First-principles data

Crystal	Symmetry	Case	Method	Result
Ti<sub>5</sub>Si<sub>4</sub>	P4<sub>1</sub>2<sub>1</sub>2	Sb atom occupying a Si lattice site (site 2 of 2), 1 out of 16	PBEsol	substitution energy 0.95 eV
Na<sub>2</sub>Pb<sub>2</sub>S<sub>3</sub>	C2/m	-	PBEsol	lowest optical phonon at the zone centre (negative if imaginary) 45.05 cm⁻¹